Computed values

TiNb2MoS8 (space group Imm2) was studied in TM, where its density of states N(E) averaged over approximately E$_{F}$ ± 0.4 eV equals 0.642 states/eV per atom. Ge$_{6}$HfNi$_{6}$ (space group P6/mmm) was studied in PBEsol, where its density of states N(E) averaged over approximately E$_{F}$ ± 0.4 eV equals 0.581 states/eV per atom, its arithmetic mean of the Voigt and Reuss shear moduli equals 71.91 GPa, its Hill-averaged Young's modulus equals 189.3 GPa, its elastic stiffness c11 equals 247.2 GPa, its elastic stiffness c12 equals 123.2 GPa and its elastic stiffness c13 equals 110.6 GPa. MoN$_{2}$Ta$_{3}$ (space group P-3m1) (P-3m1-type order, 12% pairs of dissimilar atoms) was studied in GAM, where its density of states N(E) averaged over approximately E$_{F}$ ± 0.4 eV equals 0.545 states/eV per atom. Within PBEsol, AgAl$_{3}$CoIr (space group I4/mmm) is found to have a density of states N(E) averaged over approximately E$_{F}$ ± 0.4 eV of 0.384 states/eV per atom, an arithmetic mean of the Voigt and Reuss shear moduli of 57.40 GPa, a Hill-averaged Young's modulus of 153.1 GPa, an elastic stiffness c11 of 273.1 GPa, an elastic stiffness c12 of 91.80 GPa and an elastic stiffness c13 of 142.1 GPa. Within HSE06, Hf2Nb3MoN6 (space group Amm2) (-2% biaxial strain in the (001) plane) is found to have a density of states N(E) averaged over approximately E$_{F}$ ± 0.4 eV of 0.256 states/eV per atom, a strain energy E$_{s}$ of 18.83 meV atom⁻¹ and an average in-plane stress (tensile positive) of -14.55 GPa. Within PBEsol, Ag$_{3}$BiGa$_{2}$Se$_{6}$ (space group C2/m) is found to have a density of states N(E) averaged over approximately E$_{F}$ ± 0.4 eV of 0.228 states/eV per atom. Within PBEsol, CsOS$_{2}$V$_{2}$ (space group P4/mmm) is found to have a density of states N(E) averaged over approximately E$_{F}$ ± 0.4 eV of 0.349 states/eV per atom, an arithmetic mean of the Voigt and Reuss shear moduli of 45.79 GPa, a Hill-averaged Young's modulus of 111.4 GPa, a max. atomic spin moment m$_{s}$ of 1.325 Bohr magnetons, a Poisson's ratio ν$_{H}$ in the Hill approximation of 0.216 and a v$_{L}$ (polycrystal) of 5.200 km/s. Within HSE06+D3(BJ), Mo$_{2}$Re$_{2}$S$_{7}$Se (space group P3m1) is found to have a density of states N(E) averaged over approximately E$_{F}$ ± 0.4 eV of 0.371 states/eV per atom. Within OFR2, CoGeW (space group Pnma) is found to have a density of states N(E) averaged over approximately E$_{F}$ ± 0.4 eV of 0.684 states/eV per atom. Within rev-vdW-DF2, Ag$_{2}$F$_{8}$InNi (space group P2/m) is found to have a density of states N(E) averaged over approximately E$_{F}$ ± 0.4 eV of 0.511 states/eV per atom, a spin polarization ratio near the Fermi energy of 8.62 % and a max. atomic spin moment m$_{s}$ of 1.137 Bohr magnetons. Au12Zn3Cu (space group Im-3m) (+2.4% biaxial strain in the (001) plane, other dimensions held) was studied in PBEsol (remark: doubtful: the k-mesh, or the interpolation on it, may be too coarse), where its density of states N(E) averaged over approximately E$_{F}$ ± 0.4 eV equals 0.332 states/eV per atom. Within r2SCAN+D4, C20H16Br4InS8Se8 (space group P-1) (at 2 GPa) is found to have a density of states N(E) averaged over approximately E$_{F}$ ± 0.4 eV of 0.062 states/eV per atom. As$_{2}$Au$_{3}$La (space group C2/m) was studied in r2SCAN, where its density of states N(E) averaged over approximately E$_{F}$ ± 0.4 eV equals 0.168 states/eV per atom. Ba$_{4}$O$_{11}$Zr$_{4}$ (space group Amm2) was studied in WC, where its density of states N(E) averaged over approximately E$_{F}$ ± 0.4 eV equals 0.154 states/eV per atom. Os3O6Br5Cl (space group Fmm2) (+1% uniaxial strain along [100]) was studied in TM, where its density of states N(E) averaged over approximately E$_{F}$ ± 0.4 eV equals 0.674 states/eV per atom. Within HSE06, GaAl5N5Sb (space group P3m1) (+2.25% biaxial strain in the (0001) plane) is found to have a density of states N(E) averaged over approximately E$_{F}$ ± 0.4 eV of 0.076 states/eV per atom. MgNi2 (space group Pnma) (on the lattice of MgPd2) was studied in HISS, where its density of states N(E) averaged over approximately E$_{F}$ ± 0.4 eV equals 0.298 states/eV per atom, its spin polarization ratio near the Fermi energy equals -15.72 % and its max. atomic spin moment m$_{s}$ equals 0.987 Bohr magnetons. S$_{8}$Ti$_{5}$Zr (space group Cmmm) (-1.5% strain applied along the [001] axis) was studied in r2SCAN, where its density of states N(E) averaged over approximately E$_{F}$ ± 0.4 eV equals 0.713 states/eV per atom and its σ (uniaxial, tension positive) equals -2.201 GPa. CSi$_{5}$ (space group P2/m) (-0.75% (001) biaxial strain) was studied in revTPSS, where its density of states N(E) averaged over approximately E$_{F}$ ± 0.4 eV equals 0.115 states/eV per atom. Cd$_{5}$Hf$_{4}$Zn$_{2}$ (space group P2/m) was studied in HISS, where its density of states N(E) averaged over approximately E$_{F}$ ± 0.4 eV equals 0.581 states/eV per atom. Within optPBE-vdW, Ag$_{2}$Co$_{2}$CuRu (space group C2/m) is found to have a density of states N(E) averaged over approximately E$_{F}$ ± 0.4 eV of 0.943 states/eV per atom, a spin polarization ratio near the Fermi energy of -40.89 % and a max. atomic spin moment m$_{s}$ of 1.773 Bohr magnetons. Within PBEsol, Sb$_{2}$Sc$_{3}$Te (space group P6$_{3}$/mmc) is found to have a density of states N(E) averaged over approximately E$_{F}$ ± 0.4 eV of 0.406 states/eV per atom. Within r2SCAN, BaRhSi (space group P2$_{1}$3) is found to have a density of states N(E) averaged over approximately E$_{F}$ ± 0.4 eV of 0.660 states/eV per atom. Within r2SCAN, NTe (space group Cmcm) (initial structure: P21/c) is found to have a density of states N(E) averaged over approximately E$_{F}$ ± 0.4 eV of 0.206 states/eV per atom.